{"compound": "gas-phase reaction NbH(NMe2)4 → Nb(NMe2)3 + HNMe2", "method": "PBE0-D3(BJ)", "imaginary frequency of the transition state (absolute value) [cm⁻¹]": 932, "transition-state Nb-H bond length (bond being broken) [angstrom]": 1.891, "transition-state Nb-N bond length (bond being broken) [angstrom]": 2.164, "interatomic distance between nitrogen and hydrogen in the transition state, for the bond that forms [angstrom]": 1.255}
{"compound": "aqueous [As(C2H4NO2)(OH)5]⁻", "system": "octahedral, singlet, ligand bound by 1 amine N; ligand, in any protonation state: glycinate", "method": "ωB97M-V/SMD//B3LYP-D4 with no outer waters", "As–N(amino) WBI": 0.41, "minimum As–OH Wiberg bond order": 0.61, "largest As–O(hydroxo) Wiberg bond index": 0.66}